Computed values

r2SCAN run on tetragonal RhPt4 (101) surface (space group I4/m), terminated by half a plane of Rh over Pt finished: work function = 5.07 eV
r2SCAN run on Y2Zr3Zn2 (space group R3m), (01-12) surface, ending in Y over Y and Zr finished: work function = 2.98 eV